Calculated properties

Ge0.886Pb0.114Te in Fm-3m, substitutionally disordered alloy
functional: r2SCAN+rVV10
remark: The cell didn't keep the structure that is given, since the atoms of one kind of site moved 0.17 Å together, so its values are those of a distorted form
energy of formation: -0.08 eV per atom

titanium tin oxide (TiSn3O8) in Immm, N on the O site, site 4h at 0 0.2 0.5
functional: r2SCAN with HSE06 band edges
unpaired electrons (charge +3): 0.00
unpaired electrons (charge +2): 1
unpaired electrons (charge +1): 0.00
unpaired electrons (charge 0): 1
unpaired electrons (charge -1): 0.00

ZnSc2S4 thiospinel, Zn on the Sc site
functional: r2SCAN with HSE06 band edges
unpaired electrons (charge +1): 0.00
unpaired electrons (charge 0): 1
unpaired electrons (charge -1): 0.00

(111)-oriented strontium carbide-II surface, terminated by C over Sr, from the bulk band edges
functional: r2SCAN meta-GGA
electron affinity: 2.95 eV